According to PET-OMat-S (machine-learned potential), InGa2PAs2 [I-4m2] has a formation energy of -0.29 eV/atom.
At the HSEsol level, tetragonal Sc$_2$InGa$_2$N$_5$ [I4mm, No. 107] (using the Sc$_2$InAl$_2$N$_5$ cell parameters) shows a calculated smallest direct gap of 1.958 eV.
At the mTASK level, hexagonal CoCu$_2$ [P$\bar{6}$2m, No. 189] (using the CoAl$_2$ cell parameters) shows a net magnetic moment of 0.73 μB/atom.
At the HSE06 level, orthorhombic AlInGaAsP$_2$ [C222$_1$, No. 20] shows a formation energy of -0.49 eV/atom.
At the vdW-DF-C09 level, tetragonal Pt$_2$AuZn$_3$ [P4/mmm, No. 123] (at a pressure of 3 GPa) shows a density of states within about 0.2 eV of the Fermi level of 0.254 states/eV per atom.
According to SevenNet-l3i5 (machine-learned potential), Y2ScIn2 [Immm] (remark: doubtful: it relaxed to a cell whose proportions differ from the given one's by over 8%) has a formation energy of -0.40 eV/atom.
Experimentally, unstrained LaNbO4 (fergusonite, C2/c) has a refractive index of 2.187 (single crystal, greatest principal value). According to PBEsol, fergusonite LaNbO4 [C2/c] (+1.2% biaxial strain in the (001) plane) has a lowest optical phonon at the zone centre (negative if imaginary) of 94.73 cm⁻¹, a mean electronic relative permittivity of 4.852 and a long-wavelength refractive index (mean over directions) of 2.203.
According to r2SCAN, cubic Rb$_2$VMnF$_6$ [Fm$\bar{3}$m, No. 225] has a formation energy of -3.06 eV/atom.